DFT results

| Formula | System | Functional | Remark | Result |
|---|---|---|---|---|
| amorphous SiO2 surface with OH at an areal density of 4.1 nm⁻² | C atom (in a molecule with no bond to the surface; bonded to 3 C and Ru; one of 3 alike) of intact adsorbed (2,4-dimethylpentadienyl)(ethylcyclopentadienyl)ruthenium, coverage 0.69 per nm² | HSE06 ΔSCF on r2SCAN+rVV10 geometries | not checked against measurements; one small patch, and a learned potential made the glass; the surface is metastable, as it has a lower form | core-level C 1s binding-energy shift (relative to C bonded to 3 C and Ru in gaseous Ru(EtCp)(dmpd), a mean over 3 such atoms) 0.23 eV |
| a-HfO2 with F coverage of 6.7 nm⁻² | O atom (bonded to C) of intact adsorbed CO2, coverage 0.84 per nm² | r2SCAN ΔSCF on r2SCAN+rVV10 geometries | its lab check passed, but had no case like this; one small patch, and a learned potential made the glass; the surface is metastable, as it has a lower form; a bond of the surface opens; less sure, as electrons probably drifted into a level that the hole pulls down | core-level O 1s binding energy (from the vacuum level of the adsorbate-free surface, calibrated to one measured line) 541.28 eV; core-level O 1s binding-energy shift (relative to the substrate's own line) 5.65 eV; final-state (screening) part of the O 1s shift (relative to the substrate's own line) 2.29 eV |
| Si | sodium-gold pair (Na(i)–Au(Si)), charge -1, spin 1/2, about C1 symmetry, nucleus: Na with 9 Si at 2.52 to 2.78 Å and 1 Au at 2.57 Å, part of the defect, 2.77 Å from the atom with the most spin | DD-PBE0 on HSE06 geometries | - | quadrupole coupling eQVzz/h of ²³Na -3.12 MHz; net spin on the atom (in its Voronoi cell) 0.014 electrons |
| O interstitial near the amorphous Al2O3/amorphous In3GaZn2O8 interface | 5.0 Å into the amorphous Al2O3 from interface 2, bonded to 2 Al + 1 O at charge 0, bonded to 3 Al at charge -2, Fermi level at the VBM of amorphous In3GaZn2O8, against O2 molecules | DFT-HSE06 | one site in one model; not checked against measurements | formation energy (charge 0) 1.06 eV |